First-principles data

formula & space group & system & method & remark & result & experimental value \\
\hline
La$_6$GeAs$_3$S$_2$ & P-1, triclinic & P$_{\mathrm{As}}$ center (site 2 of 2), 1 in 9 & LDA & doubtful: it includes the strain energy of another functional's geometry & substitution energy -0.03 eV & - \\
ScFe$_3$ & R-3m, rhombohedral & - & MACE-MPA-0 (machine-learned potential) & - & bulk modulus 120 GPa & - \\
LaY$_2$Ni$_9$ & R-3m, rhombohedral & - & MACE-MPA-0 (machine-learned potential) & - & volume 14.8 Å³ per atom & - \\
Ca$_3$RuO$_6$ & R-3, rhombohedral & S$_{\mathrm{O}}$ center (site 2 of 2), 1 in 24 & MS-PBEl & - & calculated gap between filled and empty levels 0.000 eV & - \\
BaCuCrAs2(100) slab & I-4m2 & film thickness 8.1 Å & HSE06 & - & work function 3.80 eV & - \\
NaInSi$_2$O$_6$ pyroxene & - & (001) surface plane, 5.1 Å film & HISS & - & calculated band gap 3.83 eV & - \\
Zr$_6$MoAg & C2/m, monoclinic & (100) surface plane, 7.0 Å film & r2SCAN & - & density of states within about 0.2 eV of the Fermi level 1.078 states/eV per atom & - \\
Nb$_2$Pd$_9$Bi & P4/mmm, tetragonal & - & HSE06 & - & density of states within about 0.4 eV of the Fermi level 0.443 states/eV per atom & - \\
Sr$_2$CdSb$_2$ & Cmc2$_1$, orthorhombic & (110) surface plane, 9.1 Å film & HSE12 & - & calculated band gap 1.40 eV & - \\
TiTa$_4$Mn$_5$ & P4/mmm, tetragonal & - & r2SCAN & - & formation energy -0.14 eV per atom & - \\
InAl5As3Sb3 & P3m1 & Ge substituting for Sb (site 3 of 3), 1 in 9 & rMS-RPBEl & doubtful & substitution energy 0.52 eV & - \\
CdHg$_3$ZnTe$_5$ & R3m, rhombohedral & Bi$_{\mathrm{Te}}$ center (site 4 of 5), 1 in 20 & r2SCAN & - & lattice constant a 4.581 Å; lattice constant c 56.24 Å; mean distance from the doped site to its 4 nearest neighbours 2.745 Å; change in volume per atom 0.053 % & - \\
Ir$_5$Rh & Amm2, orthorhombic & (110) surface plane, 3.5 Å film & HSE06 & - & calculated band gap 0.00 eV & - \\
HfRe3S4Te4 & R3m & neutral S vacancy (next to 1 Hf and 2 Re), 24-atom cell, from the pure elements & MACE-MPA-0 (machine-learned potential) & - & formation energy 2.74 eV & - \\
CuPd$_5$AuSn & Amm2, orthorhombic & - & HSE06 & - & density of states within about 0.4 eV of the Fermi level 0.267 states/eV per atom; energy of mixing from Cu6AuSn and Pd6AuSn in the P-6m2 structure -72.77 meV/atom & - \\
TiRh4Al3 & P4/mmm & neutral Ti-on-Al antisite (site 2 of 3), 32-atom cell, from the pure elements & PET-OMat-S (machine-learned potential) & - & formation energy 0.94 eV & - \\
Co$_3$Si & P6$_3$/mmc, hexagonal & Ge$_{\mathrm{Si}}$ center, 1 in 6 & r2SCAN & - & lattice constant a 4.907 Å; lattice constant c 3.923 Å; mean distance from the doped site to its 12 nearest neighbours 2.458 Å; change in volume per atom 0.977 % & - \\
Mo$_5$Se$_8$Te$_2$ & - & neutral Vac$_{\mathrm{Te}}$ center (site 2 of 2) in a sheet, 30-atom cell & r2SCAN & doubtful & ionization potential 5.27 eV & - \\
Cs$_5$CuBi$_2$ & R-3m, rhombohedral & - & HSE06 & - & volume 47.7 Å³ per atom & - \\
Zr$_2$Ir & I4/mcm, tetragonal & (101) surface plane, 6.4 Å film & LDA & - & work function 4.07 eV & - \\
Ta6W5Co & Immm & - & HSE12 & - & volume 16.4 Å³ per atom & - \\
BaMgPb & P4/nmm & - & optB88-vdW & - & volume 34.1 Å³ per atom & - \\
PtPd$_3$Te$_8$ & C2/m, monoclinic & neutral Pt$_{\mathrm{Pd}}$ center (site 2 of 2), 36-atom cell, from the pure elements & PBEsol & - & formation energy -0.13 eV & - \\
Ir$_5$Al$_6$ & Immm, orthorhombic & (001) surface plane, 6.3 Å film & HSE06 & - & density of states within about 0.2 eV of the Fermi level 0.269 states/eV per atom & - \\
CdInAsS & R3m, rhombohedral & - & PBEsol & - & volume 26.5 Å³ per atom & - \\
MgZnO$_2$ & I4$_1$/amd, tetragonal & (001) surface plane, 6.4 Å film & r2SCAN & - & calculated band gap 1.84 eV & Mg0.5Zn0.5O (alloy): band gap 4.5 eV (film) \\
Sc$_2$Se$_3$ & C2/c, monoclinic & neutral Vac$_{\mathrm{Se}}$ center (site 2 of 2), 30-atom cell & DD-r²SCANH & doubtful: the moment doesn't fit the electron count, so bands are partly filled on this k-mesh & calculated widest gap near the Fermi level 0.886 eV; calculated gap between filled and empty levels 0.000 eV; net spin moment of the cell 1 μB; largest spin moment on one atom 0.112 μB & undoped Sc2Se3 (Fddd): band gap 2.13 eV \\
MgZn$_3$SeTe$_3$ & R3m, rhombohedral & neutral Se$_{\mathrm{Te}}$ center (site 3 of 3), 32-atom cell, from the pure elements & AM05 & doubtful: it includes the strain energy of another functional's geometry & formation energy -0.64 eV & - \\
B$_4$P$_3$As & Amm2, orthorhombic & - & GFN1-xTB (tight binding) & - & calculated widest gap near the Fermi level 1.828 eV; calculated gap between filled and empty levels 1.828 eV & - \\
HfZr$_2$TaSe$_8$ & C2/m, monoclinic & Sb$_{\mathrm{Se}}$ center (site 4 of 4), 1 in 16 & rVV10 & doubtful & substitution energy 2.18 eV & - \\
Mn$_3$Fe$_6$CoPt$_2$ & Pmm2, orthorhombic & - & r2SCAN & - & density of states within about 0.4 eV of the Fermi level 0.762 states/eV per atom; spin polarisation near the Fermi level -50.02 %; largest spin moment on one atom 3.432 μB & - \\
cubic ZnTe & - & Rh$_{\mathrm{Zn}}$ center, 1 in 16 & PET-OMat-S+D3(BJ) (machine-learned potential) & - & substitution energy 1.99 eV & - \\